Calculated properties

Task: estimate the DFT (LDA) result for a neutral $\mathrm{V_{S}}$ center in Mg$_{2}$STe (P3m1) (36 atoms per supercell, pure elements as reference) (remark: doubtful: it includes the strain energy of another functional's geometry).
Answer: energy of formation 4.40 eV

Task: estimate the PET-OMAD-S (machine-learned potential) result for a neutral $\mathrm{Te_{i}}$ center in Ge$_{4}$SSe$_{2}$Te (R3m) (32 atoms per supercell, pure elements as reference).
Answer: energy of formation 1.89 eV

Task: estimate the PW91 result for a neutral Sc vacancy (7-fold site) in Sc2CSe (R3m) (28-atom cell, from the pure elements) (remark: doubtful: it includes the strain energy of another functional's geometry).
Answer: energy of formation 5.08 eV

Q: What does DFT-PBE give for a neutral $\mathrm{V_{In}}$ center (next to 1 As and 3 P) in In$_{3}$Al$_{2}$P$_{4}$As (Cm) (30 atoms per supercell, pure elements as reference) (remark: doubtful: it includes the strain energy of another functional's geometry)?
A: The energy of formation is 2.89 eV.

Q: What does vdW-DF-C09 give for a neutral $\mathrm{V_{C}}$ center (site 5 of 5) in W$_{4}$MoC$_{5}$ (Cm) (30 atoms per supercell, pure elements as reference) (remark: doubtful: it includes the strain energy of another functional's geometry)?
A: The energy of formation is 2.94 eV.

Q: What does DFT (LDA) give for a neutral Ge interstitial in Ge3Si3N8 (P31c) (28-atom cell, from the pure elements) (remark: doubtful: it includes the strain energy of another functional's geometry)?
A: The energy of formation is 3.98 eV.

Q: What does SevenNet-0 (machine-learned potential) give for a neutral $\mathrm{V_{Te}}$ center (site 8 of 9) in a sheet of Bi$_{2}$Sb$_{4}$Te$_{9}$ (30 atoms per supercell, pure elements as reference)?
A: The energy of formation is 0.74 eV.

Task: estimate the PW91 result for a neutral $\mathrm{V_{Ge}}$ center (site 1 of 4) in Si$_{3}$CGe$_{2}$ (P3m1) (36 atoms per supercell, pure elements as reference) (remark: doubtful: it includes the strain energy of another functional's geometry).
Answer: energy of formation 1.40 eV

Q: What does PET-OMat-S (machine-learned potential) give for a neutral Ga vacancy in D022 Mn3Ga (I4/mmm) (32-atom cell, Ga-rich)?
A: The energy of formation is 2.42 eV.

Task: estimate the DFT (r2SCAN) result for a neutral $\mathrm{V_{Ge}}$ center (next to 2 Ge and 2 Si) in SiGe (Amm2) (-1.2% biaxial strain in the (100) plane (cubic {110}), 32-atom supercell, Ge-rich conditions) (remark: doubtful: it includes the strain energy of another functional's geometry).
Answer: energy of formation 3.58 eV

Q: What does DFT (r2SCAN) give for a neutral $\mathrm{V_{Ni}}$ center (next to 2 Co, 2 Fe and 8 Ni) in FeCoNi$_{6}$ (P4/mmm) (32 atoms per supercell, pure elements as reference) (remark: doubtful: it includes the strain energy of another functional's geometry)?
A: The energy of formation is 1.52 eV.

Task: estimate the PET-OMat-S (machine-learned potential) result for a neutral Si-on-C antisite (site 1 of 3) in Si5C3Ge2 (Cm) (30-atom cell, from the pure elements).
Answer: energy of formation 1.44 eV

Task: estimate the DFT-PBEsol result for a neutral N vacancy in wurtzite AlN (P63mc) (under +2.4% of biaxial strain in the (0001) plane, 48-atom cell, N-rich).
Answer: energy of formation 6.04 eV

Task: estimate the PET-OMAD-S+D3(BJ) (machine-learned potential) result for a neutral Se-on-Te antisite (site 2 of 2) in Sb4SSe3Te2 (P1) (30-atom cell, from the pure elements).
Answer: energy of formation -0.16 eV

Task: estimate the DFT (r2SCAN) result for a neutral $\mathrm{V_{Hf}}$ center in HfZrCN (P3m1) (36 atoms per supercell, pure elements as reference).
Answer: energy of formation 6.35 eV

Q: What does MACE-MPA-0 (machine-learned potential) give for a neutral $\mathrm{V_{La}}$ center in LaCrAsS (P4/nmm) (32 atoms per supercell, pure elements as reference)?
A: The energy of formation is 5.56 eV.

Task: estimate the WC result for a neutral $\mathrm{Ga_{Al}}$ center (site 2 of 2) in GaAl$_{2}$N$_{3}$ (Cmc2$_{1}$) (48 atoms per supercell, pure elements as reference) (remark: doubtful: it includes the strain energy of another functional's geometry).
Answer: energy of formation 1.89 eV

Task: estimate the PBE+D3(BJ) result for a neutral $\mathrm{V_{Ge}}$ center (4-fold site) in Ge$_{5}$SiN$_{8}$ (F-43m) (28 atoms per supercell, pure elements as reference) (remark: doubtful: it includes the strain energy of another functional's geometry).
Answer: energy of formation 8.67 eV

Task: estimate the rev-vdW-DF2 result for a neutral $\mathrm{V_{Al}}$ center in boehmite (HAlO$_{2}$) (Cmc2$_{1}$) (32 atoms per supercell, pure elements as reference).
Answer: energy of formation 12.73 eV

Task: estimate the DFT (r2SCAN) result for a neutral $\mathrm{O_{i}}$ center in Hf$_{5}$C$_{4}$N (R-3m) (30 atoms per supercell, pure elements as reference).
Answer: energy of formation 0.91 eV

Task: estimate the SevenNet-l3i5 (machine-learned potential) result for a neutral Ti vacancy (site 2 of 4) in ZrTi7N4 (Amm2) (24-atom cell, from the pure elements).
Answer: energy of formation 2.76 eV

Q: What does DFT (r2SCAN) give for a neutral $\mathrm{Hf_{Sr}}$ center in a sheet of SrHfSe$_{6}$ (32 atoms per supercell, pure elements as reference) (remark: doubtful: it includes the strain energy of another functional's geometry)?
A: The energy of formation is -0.56 eV.

Q: What does DFT-PBEsol give for a neutral In-on-Al antisite in InAlO3 (C2/m) (30-atom cell, from the pure elements)?
A: The energy of formation is 4.24 eV.

Q: What does DFT (LDA) give for a neutral Zr vacancy in ZrTiGe2O8 (Immm) (48-atom cell, from the pure elements) (remark: doubtful: it includes the strain energy of another functional's geometry)?
A: The energy of formation is 16.54 eV.